{"formula": "gas-phase dissociative attachment (e + Fe(CO) → CO + Fe⁻)", "xc": "ωB97M-V//ωB97X-D3(BJ)", "remark": "not checked against measurements; unsure, as CCSD(T) disagrees; a ground state's spin is unsure; the neutral has a lower form", "thermochemical threshold energy at 0 K [eV]": -0.21}
{"formula": "electron-attachment-induced NSi2H6 loss from gas-phase SiH3(NSi2H6) giving SiH3⁻", "xc": "PBE0-D3(BJ)//ωB97X-D3(BJ)", "remark": "not checked against measurements", "thermochemical threshold energy at 0 K [eV]": 3.13}
{"formula": "gas-phase dissociative ionization e⁻ + BCl2(OPh) → BCl(OPh) + Cl⁺ + 2 e⁻", "xc": "ωB97M-V//ωB97X-D3(BJ)", "remark": "not checked against measurements", "thermochemical threshold energy at 0 K [eV]": 18.23}
{"formula": "dissociative (e,2e) ionization of gas-phase Sc(NH2) to Sc⁺ and neutral NH2", "xc": "CCSD(T)//ωB97X-D3(BJ)", "remark": "not checked against measurements; spin-contaminated", "thermochemical threshold energy at 0 K [eV]": 10.35}
{"formula": "the gas-phase dissociative electron attachment e⁻ + BHMe2 → BHMe + CH3⁻", "xc": "CCSD(T)//ωB97X-D3(BJ)", "remark": "not checked against measurements", "thermochemical threshold energy at 0 K [eV]": 4.37}
{"formula": "process P(O)H(g) + e⁻ → PH(g) + O⁺(g) + 2e⁻", "xc": "ωB97M-V//ωB97X-D3(BJ)", "remark": "not checked against measurements; unsure, as CCSD(T) disagrees", "thermochemical threshold energy at 0 K [eV]": 19.72}
{"formula": "dissociative electron attachment to gas-phase AlH2I yielding H⁻ and AlHI", "xc": "ωB97M-V//ωB97X-D3(BJ)", "remark": "not checked against measurements", "thermochemical threshold energy at 0 K [eV]": 2.78}
{"formula": "the gas-phase dissociative ionization e⁻ + SiH2Br → SiHBr⁺ + H + 2 e⁻", "xc": "ωB97M-V//ωB97X-D3(BJ)", "remark": "not checked against measurements", "thermochemical threshold energy at 0 K [eV]": 11.38}
{"formula": "reaction SiFCl2(g) + e⁻ → SiFCl⁻(g) + Cl(g)", "xc": "B2GP-PLYP-D3(BJ)//ωB97X-D3(BJ)", "remark": "not checked against measurements", "thermochemical threshold energy at 0 K [eV]": 2.00}
{"formula": "gas-phase dissociative electron attachment e⁻ + SiF2(OiPr) → SiF2⁻ + OiPr", "xc": "CCSD(T)//ωB97X-D3(BJ)", "remark": "not checked against measurements", "thermochemical threshold energy at 0 K [eV]": 2.72}
{"formula": "gas-phase dissociative ionization e⁻ + Nb(OEt)3 → Nb(OEt)2 + OEt⁺ (rearranged) + 2 e⁻", "xc": "r2SCAN-D4//ωB97X-D3(BJ)", "remark": "not checked against measurements", "thermochemical threshold energy at 0 K [eV]": 10.24}
{"formula": "dissociative electron attachment to gas-phase SeOF yielding F⁻ and SeO", "xc": "PBE0-D3(BJ)//ωB97X-D3(BJ)", "remark": "not checked against measurements", "thermochemical threshold energy at 0 K [eV]": 0.14}
{"formula": "reaction BF3(py)(g) + e⁻ → BF3⁻(g) + C5H5N(g)", "case": "py: pyridine", "xc": "B2GP-PLYP-D3(BJ)//ωB97X-D3(BJ)", "remark": "not checked against measurements", "thermochemical threshold energy at 0 K [eV]": 1.58}
{"formula": "gas-phase dissociative electron attachment e⁻ + MoCl4(OiPr) → MoCl3(OiPr) + Cl⁻", "xc": "ωB97M-V//ωB97X-D3(BJ)", "remark": "not checked against measurements", "thermochemical threshold energy at 0 K [eV]": -1.30}
{"formula": "the gas-phase ion-pair formation e⁻ + Si2H4 → Si2H3⁺ + H⁻ + e⁻", "case": "parent molecule: disilene", "xc": "B2GP-PLYP-D3(BJ)//ωB97X-D3(BJ)", "remark": "not checked against measurements", "thermochemical threshold energy at 0 K [eV]": 10.25}
{"formula": "gas-phase dissociative electron attachment e⁻ + C5Me5 → C9H12 (SMILES CC1=C(C)C(C)=C(C)[C]1) + CH3⁻", "case": "parent molecule: pentamethylcyclopentadienyl radical", "xc": "r2SCAN-D4//ωB97X-D3(BJ)", "remark": "not checked against measurements", "thermochemical threshold energy at 0 K [eV]": 4.32}